1. ZnO (P63mc) with Nb on 2.08% of the Zn sites (8.8×10²⁰ cm⁻³), periodic array of neutral dopants, at the undoped r2SCAN lattice, site symmetry m, no spin-orbit coupling: TASK on r2SCAN geometries (remark: the same calculation in HSE06 missed its lab check; another form is close in energy, and other methods may prefer it; dopant states pin the Fermi level, so the carrier count is an estimate) optical effective mass of the electrons 0.489 m_e, unscreened plasma energy 2.02 eV
2. SiC (polytype 4H, P63mc) with 3.8×10²⁰ cm⁻³ of As impurities at 0.781% occupancy of the Si sublattice, periodic array of neutral dopants, site beside 4 C (quasi-cubic), at the undoped r2SCAN lattice, site symmetry 3m, no spin-orbit coupling: DFT-r2SCAN (remark: the same calculation in HSE06 missed its lab check; another form is close in energy, and other methods may prefer it) optical effective mass of the electrons 0.434 m_e, unscreened plasma energy 1.10 eV